| Crystal | Case | Theory | Remark | VBM depth below vacuum [eV] |
|---|---|---|---|---|
| MoSe2 | 2D sheet, double layer, 180° relative rotation, Se facing a hollow of the other layer | DFT-LDA | - | 5.20 |
| PbSe | 2D sheet | rev-vdW-DF2 | doubtful | 6.55 |
| WSeTe | 2D sheet, two monolayers stacked with a 180° twist, tellurium above tungsten | PBE+D3(BJ) | doubtful | 5.27 |
| CdCl2 | 2D sheet, bilayer, one layer rotated by 180°, Cl directly above Cl | DFT-LDA | - | 7.99 |
| Bi2Te3 | sheet | rev-vdW-DF2 | - | 5.57 |
| PtSSe | 2D sheet, two monolayers stacked with a 180° twist, selenium above sulfur | PBE+D3(BJ) | doubtful | 6.26 |
| InTe | sheet, two layers, parallel, Te over In | DFT-LDA | doubtful | 5.18 |
| Bi2SeTe2 | 2D sheet, two monolayers stacked with a 180° twist, tellurium above bismuth | HSE06 hybrid DFT | doubtful | 5.38 |